Simulation summary

compound	space group	system	method	remark	result
rhombohedral Ag$_{7}$ZnF$_{12}$	R$\bar{3}$	-	r2SCAN	-	mean force-constant self-term for Ag 120 N/m; mean force-constant self-term for Zn 168 N/m; mean force-constant self-term for F 65 N/m
SrCoOSe	P63mc	-	r2SCAN	-	rms thermal displacement of Se atoms parallel to c at 298 K 0.096 Å; square root of the mean-square displacement (MSD) of Se along an axis normal to c at 298 K 0.091 Å
rhombohedral KBe$_{2}$(BO$_{3}$)F$_{2}$	R32	-	r2SCAN	signs depend on the cell's orientation	SHG tensor component d$_{11}$ -0.54 pm/V
post-perovskite Fe2O3	Cmcm	-	r2SCAN+U and HSE06	-	band center of the strongest IR absorption 279 1/cm; integrated IR intensity (strongest peak) 2351 km/mol; sum of IR intensities 5783 km/mol; ω$_{LO}$,max 663 1/cm
triclinic Gd$_{4}$Hf$_{3}$O$_{12}$	P$\bar{1}$	-	r2SCAN and HSE06	-	static dielectric constant ε$_{0}$ 17.6
monoclinic Ba$_{2}$Zn$_{2}$P$_{2}$O	C2/m	-	r2SCAN + spin-orbit coupling	The undoped crystal's own electrons and holes change the coefficient by 10 μV/K or more up to 10¹⁸ per cm³ at 900 K, and the second set's often at heavier doping and lower temperature too. Those values hang on the gap, and on giving electrons and holes the same relaxation time. r2SCAN usually makes a gap too narrow. HSE06 gives these bands a gap of 1.61 eV	undoped electrical conductivity over relaxation time at 600 K 6e-05 ×10¹⁸ per Ω m s; undoped electrical conductivity over relaxation time at 900 K 0.0056 ×10¹⁸ per Ω m s
ThTi2O6	C2/c	at 300 K	r2SCAN	-	50% thermal conductivity accumulation frequency 57 1/cm; 90% thermal conductivity accumulation frequency 231 1/cm
CdGa4As4S	R3m	-	r2SCAN	signs depend on the cell's orientation	r33 (ionic) 1.14 pm/V; r22 (ionic) -0.92 pm/V; r51 (ionic) -0.37 pm/V; r13 (ionic) -0.32 pm/V